Computed values

The etch step Cl(g) → Cl (on the site's own Si), with the surface's Si-Si parted (the first reaction of Cl• near the Si-Si dimer bond of (*Si)2(*SiF)SiF) on Si(100)-(2×1):F with one F on each dimer atom (1.18 nm² slab cell) was studied in HSE06-D3(BJ)//r²SCAN+rVV10 (remark: not checked against measurements; the path was followed in a higher electronic state; without the halogen atom's spin-orbit coupling), where its reaction energy with the separated reactants as the zero of energy equals -1.80 eV.
Within r²SCAN+rVV10//rev-vdW-DF2, cyclo[C(CH)CHCHCHCH]* + O* → cyclo[C(C)CHCHCHCH]* + OH* on Rh(100) (remark: not checked against measurements) is found to have a ΔEr (each adsorbed species calculated separately) of -0.14 eV.
Within rev-vdW-DF2, the reaction Ni(CH2CHCH2)* + H* → Ni* + CH3CHCH2* on Ni/Si-terminated NiSi(010) (axes b < a < c) (remark: this method puts whole depositions too far uphill) is found to have a ΔEr (each adsorbed species calculated separately) of -0.24 eV.
the reaction Al(C2H5)Cl2* → AlCl2* + C2H5* on Al/Cu-terminated η2-CuAl(001) (axes b < c < a) was studied in r²SCAN+rVV10//rev-vdW-DF2 (remark: this method puts whole depositions too far uphill), where its ΔEr (each adsorbed species calculated separately) equals 0.35 eV.
The etch step (*Ge)(*Si)GeCl2 → the surface without it + GeCl2(g) (GeCl2 leaving; once the site has reacted with 1 HCl) on dimerized Si0.5Ge0.5(100)-(2×1) with all dimer atoms singly capped by chlorine (at the Ge that starts bonded to Cl at 2.17, Cl at 2.18, Si at 2.41 and Ge at 2.45 Å, whose 2.41 Å bond breaks, whose 2.45 Å bond breaks, 1.22 nm² cell) was studied in HSE06-D3(BJ)//r²SCAN+rVV10 (remark: r2SCAN+rVV10 missed its lab check on desorption; includes the strain of a crowded layer; one random arrangement of the alloy), where its net energy change of the reaction ending in isolated products equals 2.21 eV and its desorption energy E_des of the volatile product equals 0.76 eV.
the reaction Co(tmeda)(C2H4)Cl* → Co(tmeda)Cl* + C2H4* on Co(0001) (tmeda: tetramethylethylenediamine) was studied in RPBE//rev-vdW-DF2 (remark: this method puts whole depositions too far uphill; a bond is so stretched that an adsorbate may be little more than its pieces; a pose with a barely broken bond is lower), where its ΔEr (each adsorbed species calculated separately) equals -0.83 eV.
the surface reaction Hf(NH3)F2_ads → Hf(NH3)F_ads + F_ads on HfN(100), Hf/N termination was studied in optB88-vdW//rev-vdW-DF2 (remark: this method puts whole depositions too far uphill), where its ΔEr (each adsorbed species calculated separately) equals 0.92 eV.
Within optB88-vdW//rev-vdW-DF2, the reaction CH2CHCC* → CHCHCC* + H* on Al-terminated Ni2Al3(10-11) (remark: not checked against measurements) is found to have a ΔEr (each adsorbed species calculated separately) of 0.20 eV.
Within HSE06-D3(BJ)//r²SCAN+rVV10 with a CCSD(T) cluster correction, the reaction O-H* + O-BH2* → (O)2BH* + H2 (later ligand exchange; following O-H* + BH3 → O-BH2* + H2; the grafted B is bonded to one O and one OH of the surface) on OH-covered a-SiO2 with 4.1 OH sites per nm² (A_cell = 1.45 nm²) (remark: not checked against measurements; one patch of a glass that a learned potential made) is found to have an E(separated products) − E(initial state) of -0.90 eV, an energy of reaction to the adsorbed products, without desorption of -0.99 eV and an E_des of the gas-phase product of 0.09 eV.
Within optB88-vdW//rev-vdW-DF2, the reaction Si3H8* → SiH3SiHSiH3* + H* on Si-terminated PtSi(011) (axes b < a < c) precovered with 5.1 F per nm² (1.58 nm² cell) (remark: not checked against measurements; it may split as it lands) is found to have a ΔEr (each adsorbed species calculated separately) of 0.09 eV.
Within rev-vdW-DF2, HCOOH* → CHOH* + O* on Cp-precovered Ru(0001) (1.9 Cp/nm²) (slab cell with a surface area of 1.59 nm²) (remark: not checked against measurements; an adsorbed state may be short-lived) is found to have a ΔEr (each adsorbed species calculated separately) of -0.60 eV.
Within r²SCAN+rVV10, the reaction Al-O + H2 → Al-H + H-O of one molecule with one Al-O bond in non-crystalline Zr2Al2O7 (lowest value found among bonds of this type) (remark: this method missed its lab check on reaction energies; a learned potential made the glass; the search is unsure in glasses with a metal) is found to have an energy change on reaction, starting from the free gas and the gas-free glass (negative when favoured) of 0.77 eV.
Within HSE06-D3(BJ)//r²SCAN+rVV10, the reaction SiH2CH3* + H* → SiH2* + CH4(g) (elimination from an adsorbed fragment; the group's CH3 leaves with the other site's H) at neighbouring atoms of two dimers in one row (Ge-SiH2CH3 and Ge-H) on otherwise H-passivated Ge(001)-2×1 surface (in-plane supercell area 2.56 nm²) (remark: not checked against measurements; a state with two lone dangling bonds may have a lower, spin-polarized form; other bonds change too; the path's product lies well above the lowest) is found to have a pre-desorption reaction energy (to adsorbed products) of 1.34 eV.
Within optB88-vdW//rev-vdW-DF2, the CCHCCH(O)CH2CH2CC* fragmentation step giving CCCH2CH2CH(C)O* + CHC* on an Ir(100) slab (remark: not checked against measurements) is found to have a ΔEr (each adsorbed species calculated separately) of 0.09 eV.
The reaction La-O + H2 → La-H + H-O of one molecule with one La-O bond in non-crystalline LaAlO3 (lowest value found among bonds of this type) was studied in r²SCAN on r²SCAN+rVV10 geometries (remark: the same calculation in r2SCAN+rVV10 missed its lab check on reaction energies; a learned potential made the glass; the search is unsure in glasses with a metal; the attacked bond doesn't fully break), where its energy change on reaction, starting from the free gas and the gas-free glass (negative when favoured) equals -0.09 eV.
the reaction Ni(tmeda)* → Ni(CH3N(CH3)CH2CHN(CH3)CH3)* + H* on Al-terminated NiAl(100) (tmeda: tetramethylethylenediamine) was studied in optB88-vdW//rev-vdW-DF2 (remark: this method puts whole depositions too far uphill), where its ΔEr (each adsorbed species calculated separately) equals -0.49 eV.
Within RPBE//rev-vdW-DF2, CHCNH* dissociation to CCNH* + H* at the (111) surface of platinum (remark: not checked against measurements) is found to have a ΔEr (each adsorbed species calculated separately) of 0.20 eV.
the reaction Hf(cyclo[CCHCHCHCH])(Cp)* → Hf(Cp)* + cyclo[CCHCHCHCH]* on Si-terminated HfSi(210) (axes b < c < a) was studied in r²SCAN+rVV10//rev-vdW-DF2 (remark: this method puts whole depositions too far uphill), where its ΔEr (each adsorbed species calculated separately) equals 0.43 eV.
The etch step (*Sb)2(*SbH)GaBr → the surface without it + GaBr(g) (GaBr leaving; once the site has reacted with 1 HBr) on clean GaSb(110) surface (1.58 nm² slab cell) was studied in rev-vdW-DF2//r²SCAN+rVV10 (remark: not checked against measurements; it's only for a move to another site), where its energy change of the surface reaction up to the adsorbed products, without desorption equals 0.70 eV.
The reaction In-O + H2 → In-H + H-O of one molecule with one In-O bond in amorphous In2O3 (at one 2.23 Å bond picked as typical, with the attacked In bonded to 6 O, and the leaving O to 4 In at angles of 101°, 103° and 114° to the bond) was studied in PBE0-D3(BJ) on r²SCAN+rVV10 geometries (remark: the same calculation in r2SCAN+rVV10 missed its lab check on reaction energies; a learned potential made the glass; other bonds change too; the search is unsure in glasses with a metal; reducing the cations instead may be far more favourable), where its energy change on reaction, starting from the free gas and the gas-free glass (negative when favoured) equals 0.81 eV.
the surface reaction SiH3N(CH3)2_ads → SiH2N(CH3)2_ads + H_ads on Ti5Si3(0001), Si/Ti termination was studied in rev-vdW-DF2 (remark: not checked against measurements; the program warned about an electronic state), where its ΔEr (each adsorbed species calculated separately) equals -1.21 eV.
the reaction ScCl3* + SiH3* → ScCl2* + SiH3Cl* on Sc/Si-terminated ScSi(010) (axes c < a < b) was studied in rev-vdW-DF2 (remark: this method puts whole depositions too far uphill), where its ΔEr (each adsorbed species calculated separately) equals 2.17 eV.
Within rev-vdW-DF2, the surface reaction CH3C(CH2)(CH3)NH2(ads) + O(ads) → CH3C(CH)(CH3)NH2(ads) + OH(ads) on W(110) (remark: not checked against measurements) is found to have a ΔEr (each adsorbed species calculated separately) of 0.55 eV.
Within rev-vdW-DF2//r²SCAN+rVV10, the reaction O-H* + BH3 → O-BH2* + H2 (first ligand exchange) on hydroxylated m-HfO2(-111) slab carrying 2.3 terminal OH and 2.3 bridging OH groups per square nanometre (A_cell = 1.31 nm²) (remark: not checked against measurements; other bonds change too) is found to have an overall reaction energy ΔE (isolated reactants → isolated products) of -2.19 eV, a reaction energy ΔE from non-interacting reactants to adsorbed products, desorption not included of -2.34 eV and an E_des of the gas-phase product of 0.15 eV.
Al(CH3)3F* → Al(CH3)2F* + CH3* on Al/Ru-terminated RuAl(110) was studied in optB88-vdW//rev-vdW-DF2 (remark: this method puts whole depositions too far uphill; a bond is so stretched that an adsorbate may be little more than its pieces), where its ΔEr (each adsorbed species calculated separately) equals -0.97 eV.
The reaction Si-C + HCl → Si-Cl + H-C of one molecule with one Si-C bond in a-SiC:H with 42 at.% H (modeled as Si40C44H60) (one 1.89 Å Si–C bond selected for low product energy, attacked Si with 4 C neighbours, leaving C with 1 H and 3 Si neighbours at 84°, 113° and 116° to the bond) was studied in PBE0-D3(BJ) on r²SCAN+rVV10 geometries (remark: the same calculation in r2SCAN+rVV10 missed its lab check on reaction energies; the glass is a bond-switching model), where its energy change on reaction, starting from the free gas and the gas-free glass (negative when favoured) equals -1.68 eV.
the reaction MoH2Cp2* + H* → MoH2(Cp)* + CpH* on Si-terminated Mo5Si3(110) was studied in optB88-vdW//rev-vdW-DF2 (remark: this method puts whole depositions too far uphill), where its ΔEr (each adsorbed species calculated separately) equals -1.65 eV.
The reaction Ta-O + H2S → Ta-SH + H-O of one molecule with one Ta-O bond in amorphous Ta2O5 (lowest found in a search over such bonds) was studied in PBE0-D3(BJ) on r²SCAN+rVV10 geometries (remark: the same calculation in r2SCAN+rVV10 missed its lab check on reaction energies; a learned potential made the glass; the search is unsure in glasses with a metal; the attacked bond doesn't fully break), where its energy change on reaction, starting from the free gas and the gas-free glass (negative when favoured) equals -0.19 eV.
the reaction SiH4* → SiH3* + H* on Ni-terminated δ-Ni2Si(100) (axes b < a < c) precovered with 2.9 CH2CHCH2 per nm² (1.05 nm² cell) was studied in rev-vdW-DF2 (remark: not checked against measurements; the layer rearranges into a higher form than its reference, and a lower one may exist), where its ΔEr (each adsorbed species calculated separately) equals -0.13 eV.
Within r²SCAN+rVV10//rev-vdW-DF2, SiH3CH3* → SiH2CH3* + H* on Co/Si-terminated CoSi(100) with 4.3 preadsorbed PF3 per nm² (slab cell with a surface area of 1.17 nm²) (remark: not checked against measurements; the slab's lower magnetic state isn't used) is found to have a ΔEr (each adsorbed species calculated separately) of 0.02 eV.
Within r²SCAN+rVV10, the reaction O-AlMe(OiPr)* + H2O → O-Al(OH)(OiPr)* + CH4 (co-reactant's ligand exchange; following O-H* + AlMe2(OiPr) → O-AlMe(OiPr)* + CH4; the grafted Al is bonded to two O of the surface) on hydroxylated monoclinic ZrO2(-111), with 4.5 bridging OH per nm² (1.33 nm² cell) (remark: not checked against measurements) is found to have an overall reaction energy ΔE (isolated reactants → isolated products) of -1.63 eV, a reaction energy at the best site found, after byproduct desorption and relative to the separated reactants of -1.70 eV, a reaction energy ΔE from non-interacting reactants to adsorbed products, desorption not included of -1.80 eV and an E_des of the gas-phase product of 0.17 eV.
the reaction Co(acac)3* → Co(acac)2* + acac* on Co/Si-terminated CoSi2(110) (acac: acetylacetonate) was studied in rev-vdW-DF2 (remark: this method puts whole depositions too far uphill), where its ΔEr (each adsorbed species calculated separately) equals -2.16 eV.